First-principles data

cubic gold (Au) (Fm-3m, #225), substitutional vanadium dopant / PBEsol / local magnetic moment of the V defect atom, positive when parallel to the cell's total moment 2.21 μ_B
tetragonal copper dialuminide (CuAl2) (I4/mcm, #140), vanadium incorporated on the copper sublattice / PBEsol (remark: it's magnetic in only some functionals) / local magnetic moment of the V defect atom, positive when parallel to the cell's total moment 0.00 μ_B